When the neutral V_{Zr} defect in ordered Hf₀.₂Zr₀.₄Ti₀.₄N in Immm (50-site supercell, all Δμ = 0 relative to the elemental phases) is calculated with PBEsol, the formation enthalpy is 3.3 eV.

We ran PBEsol on the neutral V_{Ir} defect (next to 6 La and 3 Sb) in LaIrSb in P31m (27-site supercell, all Δμ = 0 relative to the elemental phases) and found that its formation enthalpy is 0.5 eV.

When a neutral O interstitial in Mg2Rh in Cmcm (36-atom cell, Mg-rich) is calculated with PBEsol, the formation enthalpy is -2.7 eV.

We ran HSE06 on the neutral V_{Sr} defect (next to 6 Au and 6 Ga) in Sr₃Mg₂Au₄Ga₂ in P3̄m1 (44-site supercell, all Δμ = 0 relative to the elemental phases) (remark: doubtful: it includes the strain energy of another functional's geometry) and found that its formation enthalpy is 3.0 eV.

We ran vdW-DF-cx on the neutral V_{Y} defect in Y₂CSe in P6₃/mmc (32-site supercell, all Δμ = 0 relative to the elemental phases) (remark: doubtful: it includes the strain energy of another functional's geometry) and found that its formation enthalpy is 7.0 eV.

When the neutral V_{N} defect (site 4 of 4) in Y₃Sc₄InN₈ in P4̄m2 (32-site supercell, all Δμ = 0 relative to the elemental phases) is calculated with PBEsol, the formation enthalpy is 2.6 eV.

When the neutral Si_{Sn} defect (site 4 of 6) in ordered Sn₀.₆Ge₀.₁Si₀.₃ in P1 (30-site supercell, all Δμ = 0 relative to the elemental phases) is calculated with HSE06 (remark: doubtful: it includes the strain energy of another functional's geometry), the formation enthalpy is -0.1 eV.

We ran MACE-MPA-0 (machine-learned potential) on the neutral V_{In} defect (site 4 of 5) in Pd₂Ni₂AgIn₅ in P3m1 (30-site supercell, all Δμ = 0 relative to the elemental phases) and found that its formation enthalpy is 1.5 eV.